Computed values

We ran r2SCAN on Ti on Si's site at the C core of the basal 90° Shockley partial in SiC (P63mc) (4H polytype, Burgers vector 1/3⟨1-100⟩, line along ⟨11-20⟩, glide plane (0001), core structure: glide set, with the single-period reconstruction, one defect per 12.3 Å of line) (remark: this method missed its lab check in Si) and found that its segregation energy to the dislocation for charge state 0, sign chosen so that positive means attraction is 1.10 eV.
We ran PBE0-D3(BJ)//ωB97X-D3(BJ) on the gas-phase reaction HCl + cyclo[CH2SiH2CH2SiH2] → CH3SiH2CH2SiH2Cl (second reactant: a molecular model of a carbosilane ring of two Si; surface modeled: a low-k organosilicate) (remark: not checked against measurements) and found that its reaction enthalpy ΔH_r (298 K) is -174.3 kJ/mol.
When an isolated pair of neutral Na and I atoms (lowest electronic state found, relative to the separate atoms) is calculated with scalar-relativistic LDA (remark: not checked against measurements), the interaction potential at an internuclear distance of 1.8 Å is 2.365 eV, the interaction potential at an internuclear distance of 2 Å is -0.923 eV and the interaction potential at an internuclear distance of 2.2 Å is -2.593 eV.
When the reaction NH2* + O* → NH* + OH* on Al/Ni-terminated NiAl(110) is calculated with harmonic transition-state theory on rev-vdW-DF2 (remark: this method missed its lab check on barriers), the log10 of the reverse reaction rate per site in s⁻¹ at unit coverages and 300 °C is 6.0.
When the addition reaction RuO4 + BH3 → RuH(O)3(BH2O) in the gas phase is calculated with PW6B95-D3(BJ)//ωB97X-D3(BJ) (ωB97X-V for some structures) (remark: not checked against measurements; DFT didn't confirm the whole path; spin-contaminated; a lower saddle may exist), the singlet TS enthalpy at 298 K with respect to the isolated reactants (step 2 of 2) is -38.1 kJ/mol.
We ran r²SCAN+rVV10 on orthorhombic antipolar HfO2 (space group No. 61, Pbca) containing cerium on 6.25% of its cation sites (coherent with the (111) plane of the polar phase at 0% biaxial strain, in its own most stable orientation, one SQS supercell (Hf30Ce2O64)) and found that its crystal volume per cation-sublattice site is 33.45 Å³ and its average biaxial film stress σ_f (compressive negative) is 0.7 GPa.
When Al(N(CH3)2)3I adsorbed on the Al-terminated Al3Ti(110) surface is calculated with RPBE//rev-vdW-DF2 (remark: the same calculation in rev-vdW-DF2 missed its lab check), the E_form (ref. Al(s), CH4(g), NH3(g), HI(g), H2(g)) is 4.93 eV.
When a surface O atom (bonded to Si, and to B of the adsorbate; 0.3 Å below the adsorbate-free surface's top heavy atom) beside the adsorbed product of the step O-BCl2* + NH3 → O-BCl(NH2)* + HCl (earlier: BCl3 binds at O-H and loses Cl as HCl) on SiO2(101) (α-cristobalite, single SiOH: 4.9 nm⁻²) (surface concentration Γ = 0.61 nm⁻²) is calculated with r²SCAN ΔSCF on r²SCAN+rVV10 geometries (remark: its lab check passed, but had no case like this; the product may have lower forms), the oxygen 1s ionisation energy referred to the adsorbate-free surface's vacuum level after calibration against a single measured line is 538.38 eV, the XPS chemical shift of O 1s from the substrate component is 0.41 eV, the O 1s BE shift from the substrate line (initial-state part only) is 0.30 eV and the screening component of the substrate-referenced oxygen 1s binding-energy shift is 0.11 eV.
When the etch step (*O)2(*SiF)SiF + HF(g) → (*O)(*SiF)SiF2 + *OH (HF breaking the Si-O back bond; O inserted in two of its back bonds) on Si(100)-(2×1):F with one F per dimer atom (1.18 nm² supercell) is calculated with r²SCAN+rVV10, the d(Si–F) of the new bond in the product is 1.60 Å and the d(O–H) of the new bond in the product is 0.97 Å.
We ran r²SCAN+rVV10 on the etch step (*Ge)(*GeH)2GeH + HF(g) + H2O(g) → (*Ge)(*GeH)2GeF + H2(g) + H2O(g) (HF replacing H, with H2O as the proton's relay) on (110) surface of germanium with every outermost atom terminated by a single hydrogen atom (1.36 nm² supercell) (remark: its k-points omit Γ, so the gap may be too wide) and found that its E_HOMO − E_vac of the slab before reaction is -4.97 eV, its LUMO level of the slab before the etch step (E_vac = 0) is -2.84 eV and its vacuum-referenced energy of the slab's highest occupied state after reaction and desorption of any volatile product is -5.19 eV.
When tricarbonyl(cycloheptatriene)molybdenum adsorbed on a full inhibitor layer of aniline (bound by aniline → C6H6N* + ½ H2; 2.0 per nm²), less one molecule per cell, on clean (110) surface of tungsten (1.48 nm² surface unit cell) is calculated with rev-vdW-DF2//r²SCAN+rVV10 (remark: not checked against measurements; the adsorbed molecule has taken so much charge that it has all but reacted), the adsorption energy for molecular (undissociated) adsorption, negative if favourable is -5.19 eV.
When the reaction Mn(PMe3)2* + 2 Cl* → Mn vacancy + MnCl2(PMe3)2(g) at a top Mn atom (originally bonded to 5 Cl) on MnCl2 (10-14) (surface unit cell of 1.58 nm²) is calculated with ωB97M-V//r²SCAN+rVV10 (remark: not checked against measurements; a state may be metastable), the etch product desorption energy is 2.79 eV.